First-principles data

Formula; Space group; Method; Elastic constant C33 [GPa]; Elastic constant C44 [GPa]; Poisson's ratio (Hill average); Longitudinal speed of sound in a polycrystal [km/s]; Transverse speed of sound in a polycrystal [km/s]; Elastic Debye temperature [K]
Pd6MoMg; P4/mmm, No. 123; PBEsol; 258.9; 110.8; 0.295; 5.340; 2.879; 390.5